First-principles data

triclinic Eu2GeO4(CO3) [#2]
functional: r2SCAN
electron density-of-states effective mass: 13 m_e
300 K effective density of conduction-band states NC: 1.2e+21 per cm³
separation between the lowest conduction band and the next one of the same spin: 0.00 eV
ΔE from CBM to opposite-spin CBM: 3.94 eV
mh*: 6.8 m_e
hole density-of-states effective mass: 5.5 m_e

triclinic C15H14BrCuN3O2 [#2]
functional: r²SCAN+rVV10
electron density-of-states effective mass: 10 m_e
300 K effective density of conduction-band states NC: 8.4e+20 per cm³
separation between the lowest conduction band and the next one of the same spin: 0.03 eV
ΔE from CBM to opposite-spin CBM: 1.27 eV
mh*: 9.9 m_e
hole density-of-states effective mass: 6.5 m_e